Simulation summary

Fm-3m sodium selenide (110) on an I-42d copper indium diselenide (110) substrate was studied in r2SCAN+rVV10, where its work of separation equals 0.564 J/m2, its shortest interatomic distance across the interface equals 2.64 angstrom and its interfacial dipole equals -1.27 eV.
the pentatitanium trisilicide/silicon(100) interface, with interfacial W was studied in r2SCAN, where its interfacial energy per unit area (γ_int) equals 0.835 J/m2.
Within r2SCAN+rVV10 with HSE06 band edges, Fdd2 platinum tetrafluoride (010) covered by P6₃/mmc molybdenum disulfide (0001), lattice match 2 is found to have a VBO (film relative to the substrate) of 2.33 eV and a CBO (film relative to the substrate) of 0.471 eV.
Fm-3m silver(111) on an I-4 Ti₃Ge(101) substrate, lattice match 2 was studied in r2SCAN+rVV10, where its work of separation equals 2.48 J/m2, its shortest interatomic distance across the interface equals 2.56 angstrom and its CPD equals 0.530 eV.
Experiment gives SrTiO3 (Pm-3m) a density of 5.116 g/cm³ (perovskite, cubic, 298 K, X-ray). Within r2SCAN, cubic SrTiO₃ (space group Pm-3m) is found to have a density of 5.11 g/cm³, an E_hull (compound itself excluded from the hull) of -46 meV atom⁻¹ and a cohesion energy of 6.45 eV per atom.
Fm-3m HfO2(110) on R-3c NdAlO3(01-12) was studied in r2SCAN+rVV10, where its work of separation equals 2.10 J/m2, its shortest interatomic distance across the interface equals 1.97 angstrom and its interfacial dipole equals 1.45 eV.
Within r2SCAN+rVV10, P4₂/mnm iridium oxide (101) on a R-3c lanthanum aluminate (10-11) substrate, lattice match 3 (remark: this method failed a lab check: work of separation) is found to have a work of separation of 1.74 J/m2.
the interface between ruthenium(0001) and strontium molybdate (112) was studied in r2SCAN+rVV10 (remark: this method failed a lab check: a work of adhesion's change between two substrates), where its work of separation equals 1.01 J/m2, its work of adhesion (lesser of the work of separation and twice the metal surface energy) equals 1.01 J/m2 and its Young's contact angle equals 134 deg.